Simulation summary

compound & space group & theory & result \\
\hline
rubidium cesium arsenide RbCs$_{2}$As & Fm$\bar{3}$m, No. 225 & SevenNet-l3i5 (machine-learned potential) & G$_{VRH}$ 3.19 GPa; VRH Young's modulus 8.68 GPa; elastic stiffness constant C$_{11}$ 11.45 GPa; elastic stiffness constant C$_{12}$ 10.00 GPa; elastic stiffness constant C$_{44}$ 7.50 GPa; Voigt-Reuss-Hill Poisson ratio ν$_{VRH}$ 0.362 \\
CdGeP$_{2}$ chalcopyrite & - & r²SCAN & G$_{VRH}$ 39.22 GPa; VRH Young's modulus 100.1 GPa; elastic stiffness constant C$_{11}$ 113.5 GPa; elastic stiffness constant C$_{12}$ 53.98 GPa; elastic stiffness constant C$_{13}$ 58.59 GPa; elastic stiffness constant C$_{33}$ 100.6 GPa \\